First-principles data

amorphous-phase HfO2, reaction Hf-O + H2 → Hf-H + H-O of one molecule with one Hf-O bond, one typical site: 2 Å bond, attacked Hf with 5 O neighbors, leaving O with 4 Hf neighbors, angles to the bond 102°, 108° and 123° by r²SCAN+rVV10 (remark: a learned potential made the glass; the attacked bond doesn't fully break) => computed gap of the cell at Γ (in the product) 4.10 eV
amorphous-phase Hf2Si2O5N2, reaction Hf-N + HF → Hf-F + H-N of one molecule with one Hf-N bond, at one 2.12 Å bond picked for a low product, with the attacked Hf bonded to 3 N and 3 O, and the leaving N to 2 Si and 1 Hf at angles of 121° and 123° to the bond by PBE0-D3(BJ) on r²SCAN+rVV10 geometries (remark: a learned potential made the glass) => computed gap of the cell at Γ (before the molecule comes) 4.85 eV
non-crystalline SiOCN with 11 atom % H (represented by Si40O40N18C10H14), reaction Si-O + HF → Si-F + H-O of one molecule with one Si-O bond, at one 1.65 Å bond picked for a low transition state, with the attacked Si bonded to 1 O, 2 N and 1 C, and the leaving O to 2 Si at an angle of 121° to the bond by PBE0-D3(BJ) on r²SCAN+rVV10 geometries (remark: the glass is a bond-switching model) => computed gap of the cell at Γ (before the molecule comes) 6.04 eV, computed gap of the cell at Γ (with the molecule beside it, before it reacts) 6.03 eV, computed gap of the cell at Γ (in the product) 5.93 eV
amorphous LaAlO3, reaction La-O + HF → La-F + H-O of one molecule with one La-O bond, at one 2.22 Å bond picked for a low product, with the attacked La bonded to 6 O, and the leaving O to 3 La at angles of 118° and 127° to the bond by PBE0-D3(BJ) on r²SCAN+rVV10 geometries (remark: a learned potential made the glass) => computed gap of the cell at Γ (before the molecule comes) 6.00 eV
amorphous Si2N2O, reaction Si-O + NH3 → Si-NH2 + H-O of one molecule with one Si-O bond, at one 1.61 Å bond picked as typical, with the attacked Si bonded to 1 O and 3 N, and the leaving O to 2 Si at an angle of 163° to the bond by r²SCAN+rVV10 (remark: a learned potential made the glass; the highest of 2 saddles; a higher saddle may lie on the way) => computed gap of the cell at Γ (at the transition state) 3.72 eV
amorphous SiOₓ with x = 1.75 (modelled as Si40O70), reaction Si-O + HF → Si-F + H-O of one molecule with one Si-O bond, at one 1.63 Å bond picked as typical, with the attacked Si bonded to 3 O and 1 Si, and the leaving O to 2 Si at an angle of 147° to the bond by PBE0-D3(BJ) on r²SCAN+rVV10 geometries (remark: the glass is a bond-switching model) => computed gap of the cell at Γ (before the molecule comes) 6.37 eV, computed gap of the cell at Γ (with the molecule beside it, before it reacts) 6.41 eV
organosilicate glass (SiCOH) with 25% of the bridging O atoms replaced by CH2 (Si32C16O48H32 supercell), reaction Si-C + H2O → Si-OH + H-C of one molecule with one Si-C bond, one representative site, d(Si–C) = 1.86 Å, attacked Si bound to 2 O + 2 C, leaving C to 2 H + 2 Si, ∠Si–C–X = 108°, 110°, 118° by PBE0-D3(BJ) on r²SCAN+rVV10 geometries (remark: the glass is a bond-switching model) => computed gap of the cell at Γ (before the molecule comes) 7.01 eV, computed gap of the cell at Γ (with the molecule beside it, before it reacts) 7.03 eV, computed gap of the cell at Γ (at the transition state) 6.90 eV, computed gap of the cell at Γ (in the product) 7.03 eV
amorphous-phase HfSiO4, reaction Si-O + H2O → Si-OH + H-O of one molecule with one Si-O bond, site selected as typical, Si–O distance 1.62 Å, first shell of 4 O for the attacked Si and 2 Si for the leaving O, Si–O–Si = 140° by PBE0-D3(BJ) on r²SCAN+rVV10 geometries (remark: a learned potential made the glass; the highest of 2 saddles) => computed gap of the cell at Γ (at the transition state) 6.72 eV
Si28B6P4O75 model of BPSG with three B and two P for every 14 Si, reaction P=O + NH3 → P(NH2)-OH of one molecule with one P=O bond, at one 1.46 Å bond picked for a low product, with the attacked P bonded to 4 O, and the double bond's O to 1 P by PBE0-D3(BJ) on r²SCAN+rVV10 geometries (remark: the glass is a bond-switching model) => computed gap of the cell at Γ (before the molecule comes) 7.78 eV, computed gap of the cell at Γ (with the molecule beside it, before it reacts) 7.60 eV, computed gap of the cell at Γ (at the transition state) 7.11 eV, computed gap of the cell at Γ (in the product) 7.56 eV
amorphous Zn2SiO4, reaction Si-O + HF → Si-F + H-O of one molecule with one Si-O bond, at one 1.64 Å bond picked for a low transition state, with the attacked Si bonded to 4 O, and the leaving O to 1 Si and 2 Zn at angles of 108° and 125° to the bond by PBE0-D3(BJ) on r²SCAN+rVV10 geometries (remark: a learned potential made the glass; a higher saddle may lie on the way) => computed gap of the cell at Γ (at the transition state) 4.76 eV
Si52N56H16 model of Si-rich a-SiN:H with 13% hydrogen content, reaction Si-Si + H2O → Si-OH + H-Si of one molecule with one Si-Si bond, at one 2.6 Å bond selected for low transition-state energy, attacked Si coordinated by 2 N and 2 Si, leaving Si by 1 N and 3 Si, its other bonds at 109°, 112° and 126° to the breaking bond by PBE0-D3(BJ) on r²SCAN+rVV10 geometries (remark: the glass is a bond-switching model) => computed gap of the cell at Γ (before the molecule comes) 4.08 eV, computed gap of the cell at Γ (with the molecule beside it, before it reacts) 4.09 eV, computed gap of the cell at Γ (at the transition state) 3.65 eV, computed gap of the cell at Γ (in the product) 4.23 eV
amorphous-phase As2Se3, reaction As-As + H2O → As-OH + H-As of one molecule with one As-As bond, at one 2.57 Å bond picked for a low transition state and for a low product, with the attacked As bonded to 2 Se and 1 As, and the leaving As to 2 Se and 1 As at angles of 97° and 98° to the bond by PBE0-D3(BJ) on r²SCAN+rVV10 geometries (remark: a learned potential made the glass; a higher saddle may lie on the way) => computed gap of the cell at Γ (at the transition state) 2.53 eV
amorphous-phase Zr2Al2O7, reaction Zr-O + H2O → Zr-OH + H-O of one molecule with one Zr-O bond, for one representative 2.06 Å Zr–O bond, attacked Zr coordinated by 8 O, leaving O by 3 Zr, at 111° and 121° to the breaking bond by PBE0-D3(BJ) on r²SCAN+rVV10 geometries (remark: a learned potential made the glass; the highest of 2 saddles; the attacked bond doesn't fully break; a higher saddle may lie on the way) => computed gap of the cell at Γ (at the transition state) 5.78 eV
sp²-bonded amorphous phase of BN, reaction B-N + H2 → B-H + H-N of one molecule with one B-N bond, for one representative 1.44 Å B–N bond, attacked B coordinated by 3 N, leaving N by 3 B, at 110° and 119° to the breaking bond by PBE0-D3(BJ) on r²SCAN+rVV10 geometries (remark: the glass is a bond-switching model) => computed gap of the cell at Γ (before the molecule comes) 4.03 eV, computed gap of the cell at Γ (with the molecule beside it, before it reacts) 4.04 eV, computed gap of the cell at Γ (at the transition state) 4.02 eV, computed gap of the cell at Γ (in the product) 4.02 eV
a-SiO2 with a low mass density, reaction Si-O + HF → Si-F + H-O of one molecule with one Si-O bond, site selected as typical, Si–O distance 1.62 Å, first shell of 4 O for the attacked Si and 2 Si for the leaving O, Si–O–Si = 125° by PBE0-D3(BJ) on r²SCAN+rVV10 geometries (remark: the glass is a bond-switching model) => computed gap of the cell at Γ (before the molecule comes) 8.24 eV, computed gap of the cell at Γ (with the molecule beside it, before it reacts) 8.23 eV
fluorosilicate glass (SiOF) with 7% F (modelled as Si36F8O68), reaction Si-F + HCl → Si-Cl + HF of one molecule with one Si-F bond, at one 1.58 Å bond picked as typical, with the attacked Si bonded to F at 1.58, O at 1.60, O at 1.60 and O at 1.63 Å, and the leaving F to 1 Si by PBE0-D3(BJ) on r²SCAN+rVV10 geometries (remark: the glass is a bond-switching model) => computed gap of the cell at Γ (before the molecule comes) 8.45 eV, computed gap of the cell at Γ (with the molecule beside it, before it reacts) 7.78 eV, computed gap of the cell at Γ (at the transition state) 8.15 eV, computed gap of the cell at Γ (in the product) 8.20 eV
hydrogenated a-SiCN containing 21 atom % H (Si46N32C26H28 supercell), reaction Si-H + HF → Si-F + H2 of one molecule with one Si-H bond, for a single site chosen for its low-energy transition state, bond length 1.47 Å, the Si under attack bound to 1 H, 2 N and 1 C and the departing H to 1 Si by PBE0-D3(BJ) on r²SCAN+rVV10 geometries (remark: the glass is a bond-switching model; this glass's gap and easiest reactions may be those of defects) => computed gap of the cell at Γ (before the molecule comes) 4.65 eV, computed gap of the cell at Γ (with the molecule beside it, before it reacts) 4.71 eV, computed gap of the cell at Γ (in the product) 4.70 eV
amorphous-phase HfAl2O5, reaction Hf-O + H2O → Hf-OH + H-O of one molecule with one Hf-O bond, one representative site: d(Hf–O) = 2.08 Å, attacked Hf neighbors 7 O, leaving O neighbors 1 Al + 3 Hf, ∠Hf–O–X = 100°, 100°, 115° from this bond by r²SCAN+rVV10 (remark: a learned potential made the glass; the molecule falls apart with no barrier; the attacked bond doesn't fully break) => computed gap of the cell at Γ (in the product) 4.65 eV
amorphous-phase AlN, reaction Al-N + HF → Al-F + H-N of one molecule with one Al-N bond, one typical site: 1.9 Å bond, attacked Al with 4 N neighbors, leaving N with 4 Al neighbors, angles to the bond 112°, 116° and 121° by PBE0-D3(BJ) on r²SCAN+rVV10 geometries (remark: a learned potential made the glass) => computed gap of the cell at Γ (before the molecule comes) 4.45 eV
amorphous-phase GeO2, reaction Ge-O + H2 → Ge-H + H-O of one molecule with one Ge-O bond, for cleavage of one 1.77 Å bond selected for a low transition-state energy, where the attacked Ge has 4 O neighbors and the departing O has 2 Ge neighbors, with an Ge–O–Ge angle of 116° by PBE0-D3(BJ) on r²SCAN+rVV10 geometries (remark: a learned potential made the glass) => computed gap of the cell at Γ (before the molecule comes) 5.89 eV, computed gap of the cell at Γ (with the molecule beside it, before it reacts) 5.92 eV
hydrogenated a-SiCN containing 39 atom % H (Si36N22C28H54 supercell), reaction Si-H + HCl → Si-Cl + H2 of one molecule with one Si-H bond, at a 1.5 Å scissile bond chosen as representative, where the attacked silicon has 1 H, 1 N and 2 C ligands and the leaving hydrogen binds 1 Si by PBE0-D3(BJ) on r²SCAN+rVV10 geometries (remark: the glass is a bond-switching model) => computed gap of the cell at Γ (before the molecule comes) 5.49 eV, computed gap of the cell at Γ (with the molecule beside it, before it reacts) 5.56 eV, computed gap of the cell at Γ (at the transition state) 5.23 eV, computed gap of the cell at Γ (in the product) 5.53 eV
organosilicate glass (SiCOH) with one methyl group to three Si (modelled as Si30C10O55H30), reaction Si-O + H2O → Si-OH + H-O of one molecule with one Si-O bond, at one 1.64 Å bond picked for a low transition state, with the attacked Si bonded to 3 O and 1 C, and the leaving O to 2 Si at an angle of 124° to the bond by PBE0-D3(BJ) on r²SCAN+rVV10 geometries (remark: the glass is a bond-switching model) => computed gap of the cell at Γ (before the molecule comes) 8.00 eV, computed gap of the cell at Γ (with the molecule beside it, before it reacts) 7.60 eV, computed gap of the cell at Γ (at the transition state) 7.70 eV, computed gap of the cell at Γ (in the product) 7.83 eV
amorphous silicon oxycarbide with 9% C and no H (modelled as Si42C10O64), reaction Si-O + NH3 → Si-NH2 + H-O of one molecule with one Si-O bond, at one 1.61 Å bond picked as typical, with the attacked Si bonded to 4 O, and the leaving O to 2 Si at an angle of 129° to the bond by PBE0-D3(BJ) on r²SCAN+rVV10 geometries (remark: the glass is a bond-switching model) => computed gap of the cell at Γ (before the molecule comes) 6.84 eV, computed gap of the cell at Γ (with the molecule beside it, before it reacts) 6.41 eV
amorphous silicon nitride with 20 at.% incorporated H (SiN:H, simulated as Si44N62H26), reaction Si-N + HF → Si-F + H-N of one molecule with one Si-N bond, at one 1.79 Å bond picked for a low transition state, with the attacked Si bonded to 1 H and 3 N, and the leaving N to 1 H and 2 Si at angles of 109° and 136° to the bond by r²SCAN+rVV10 (remark: the glass is a bond-switching model) => computed gap of the cell at Γ (before the molecule comes) 4.42 eV